Calculations on hexagonal W2P3 (space group P63/mmc) with vdW-DF-cx yield a formation energy from the elements of -0.19 eV atom⁻¹.
With HSE06, we obtain for tetragonal Zn2Au3Ta (space group P4/mmm) a formation energy from the elements of -0.18 eV atom⁻¹.
With r2SCAN+D3(BJ), we obtain for TiPt3S6Se2 (space group P3m1) a formation energy from the elements of -0.75 eV atom⁻¹.
Calculations on tetragonal InCd2LiSe4 (space group I-42m) with N12 yield a formation energy from the elements of -0.66 eV atom⁻¹.
With r2SCAN+rVV10, we obtain for Mn3PdPt2Ni6 (space group C2/m) a formation energy from the elements of -0.32 eV atom⁻¹.
With r2SCAN+SOC, we obtain for tetragonal Sn2CdPbSb4 (space group I-4) a formation energy from the elements of 0.06 eV atom⁻¹.
Calculations on trigonal RhBa2 (space group P-3m1) with HSE06 yield a formation energy from the elements of -0.24 eV atom⁻¹.
With LDA, we obtain for monoclinic BiSb3S4TeSe (space group Cm) (remark: doubtful: it includes the strain energy of another functional's geometry) a formation energy from the elements of -0.31 eV atom⁻¹.
With PBEsol, we obtain for tetragonal AgK2Rb3O2Te (space group P-4m2) a formation energy from the elements of -0.99 eV atom⁻¹.
Calculations on wurtz-stannite Cu2MnSiS4 with PBEsol yield a formation energy from the elements of -0.52 eV atom⁻¹.
Calculations on tetragonal Ga5FeLa (space group P4/mmm) with LDA (remark: not the ground state; doubtful) yield a formation energy from the elements of -0.41 eV atom⁻¹.
Calculations on Na2KPO4 (space group I-42m) with r2SCAN+D3(BJ)-ATM (remark: doubtful: it includes the strain energy of another functional's geometry) yield a formation energy from the elements of -2.42 eV atom⁻¹.
With PET-MAD-S 1.6 (machine-learned potential), we obtain for rhombohedral Ga2InB2Sb5 (space group R3m) a formation energy from the elements of 0.18 eV atom⁻¹.
With MS-B86bl, we obtain for rhombohedral In4BPSb4 (space group R3m) (remark: doubtful: it includes the strain energy of another functional's geometry) a formation energy from the elements of 0.29 eV atom⁻¹.
With r2SCAN+D3(BJ)-ATM, we obtain for rhombohedral ZnAl2GeO6 (space group R3) a formation energy from the elements of -2.54 eV atom⁻¹.
Calculations on tetragonal Pt2Ta (space group I4/mmm) with rev-vdW-DF2 yield a formation energy from the elements of -0.78 eV atom⁻¹.
Calculations on BeZn3S4 (space group P-43m) with PBEsol yield a formation energy from the elements of -0.88 eV atom⁻¹.
With HSE06, we obtain for rhombohedral GaAlPdBa (space group R3m) (remark: doubtful: it includes the strain energy of another functional's geometry) a formation energy from the elements of -0.63 eV atom⁻¹.
With LDA, we obtain for Mg3AlB8 (space group P6/mmm) a formation energy from the elements of -0.16 eV atom⁻¹.
Calculations on monoclinic Ga3InN3Sb (space group Pm) with HSE06 yield a formation energy from the elements of 0.05 eV atom⁻¹.
Calculations on monoclinic W2Nb2CN3 (space group Pm) with r2SCAN yield a formation energy from the elements of -0.77 eV atom⁻¹.
Calculations on ScCo3Al4 (space group Im-3m) with r2SCAN yield a formation energy from the elements of -0.17 eV atom⁻¹.
With r2SCAN, we obtain for trigonal Al3Ga2BiAs6 (space group P3m1) a formation energy from the elements of -0.38 eV atom⁻¹.
Calculations on orthorhombic GaBiTe3 (space group Cmc21) with HSE06+D3(BJ) yield a formation energy from the elements of -0.27 eV atom⁻¹.
With PBEsol, we obtain for hexagonal V2CN (space group P-6m2) a formation energy from the elements of -0.81 eV atom⁻¹.
Calculations on rhombohedral In5N3P2 (space group R-3m) with PET-OMAD-S (machine-learned potential) yield a formation energy from the elements of 0.20 eV atom⁻¹.
With r2SCAN, we obtain for cubic Al4CoSc3 (space group Im-3m) a formation energy from the elements of -0.26 eV atom⁻¹.
Calculations on monoclinic La2Ba2O2Se2S (space group C2/m) with SevenNet-0 (machine-learned potential) yield a formation energy from the elements of -2.55 eV atom⁻¹.
With MACE-MPA-0 (machine-learned potential), we obtain for tetragonal InSrN (space group P4/nmm) a formation energy from the elements of -0.47 eV atom⁻¹.
With r2SCAN+D4, we obtain for rhombohedral In5P3AsSb (space group R3m) a formation energy from the elements of -0.30 eV atom⁻¹.
Calculations on BaMgAu2Al2 (space group P-3m1) with LDA (remark: doubtful: it includes the strain energy of another functional's geometry) yield a formation energy from the elements of -0.62 eV atom⁻¹.
With r2SCAN+D3(BJ), we obtain for monoclinic Ga3TeSe2 (space group Cm) a formation energy from the elements of -0.58 eV atom⁻¹.